Computed values

AgScO2(0001) [R-3m] on top of ZnO(0001)A [P63mc] by r²SCAN+rVV10 with HSE06 band edges → valence offset (film less substrate) 0.240 eV, conduction offset (film less substrate) 1.24 eV
Cr2O3(0001) [R-3c] on top of CuI(0001)A [P63mc] by r²SCAN+rVV10 with HSE06 band edges → valence offset (film less substrate) -1.26 eV, conduction offset (film less substrate) 0.695 eV
6H SiC(10-10) on top of PbS(100) [Fm-3m] by r²SCAN+rVV10 with HSE06 band edges → valence offset (film less substrate) -1.35 eV, conduction offset (film less substrate) 1.12 eV
TaRuSb(110) [F-43m] on top of SrO(100) [Fm-3m] by r²SCAN+rVV10 with HSE06 band edges → valence offset (film less substrate) 3.17 eV, conduction offset (film less substrate) -0.362 eV